| Crystal | Symmetry | Case | Method | p-type zT_max at 600 K with κ_lat extrapolated from 300 K |
|---|---|---|---|---|
| CdGeP2 chalcopyrite | - | - | derived from AMSET without the carriers' screening of phonons (r2SCAN's bands fitted to HSE06's, with spin-orbit coupling), and from the phonons' Boltzmann equation (r2SCAN) | 0.221 |
| Sc2ZnO4 | Fd-3m | - | derived from AMSET without the carriers' screening of phonons (r2SCAN's bands fitted to HSE06's, with spin-orbit coupling), and from the phonons' Boltzmann equation (r2SCAN+rVV10) | 0.050 |
| In2Te2S | Cc | temperature: 300 | derived from AMSET without the carriers' screening of phonons (r2SCAN's bands fitted to HSE06's, with spin-orbit coupling), and from the phonons' Boltzmann equation (r2SCAN+rVV10) | 0.285 |
| IrTe6Cl3 | R-3c | - | derived from AMSET without the carriers' screening of phonons (r2SCAN's bands fitted to HSE06's, with spin-orbit coupling), and from the phonons' Boltzmann equation (r2SCAN+rVV10) | 0.228 |